Calculated properties

Cl on C's site in 4H-SiC [P63mc] (4H polytype, charge 0, spin 1/2, on the hexagonal site of C, about Cs symmetry, nucleus: C with 4 Si at 1.83 to 1.90 Å, 1.83 Å from the atom with the most spin) was studied in hybrid DFT (HSE06), where its ¹³C hyperfine A-tensor eigenvalue closest to zero equals 19.4 MHz, its intermediate-magnitude principal value of the ¹³C hyperfine tensor equals 19.6 MHz, its A(¹³C) principal value (largest in magnitude) equals 27.4 MHz and its core-polarization contribution to the ¹³C isotropic hyperfine coupling constant equals -1.02 MHz.